Computed values

ScTlGeCl6 (space group P312) by r²SCAN -> ΔEf -1.7 eV atom⁻¹
Hf2Ti2NiPd (space group Pmn21) by r2SCAN+rVV10 -> ΔEf -0.4 eV atom⁻¹
1T-TiSe2 (space group P-3m1) by vdW-DF3-opt1 -> density of states N(E) averaged over approximately EF ± 0.4 eV 0.344 states/eV per atom
CdI2-type HfSe2, atomically thin sheet, N = 2 layers by r²SCAN -> ionization energy 5.9 eV
PtSSe (space group R-3m), V substituting for Pt, 1 in 8 by r2SCAN+D3(BJ) -> substitutional energy -0.9 eV
Sc3Pd2Al3Si(10-10) slab (space group P-62m), 18.4-Å-thick slab by OFR2 (remark: doubtful: it includes the strain energy of another functional's geometry) -> surface energy per unit area 1.6 J/m2
Pb8Sn4S9BrSe2 (space group Cm), far pair by MACE-MPA-0 (machine-learned potential) (remark: doubtful: it includes the strain energy of another functional's geometry) -> E_int of the pair (< 0 for attraction) 0.072 eV
Ba2YB2O6Cl (space group P21/m), neutral Ba vacancy (11-fold site), 48-atom cell, from the pure elements by r²SCAN -> formation enthalpy 9.3 eV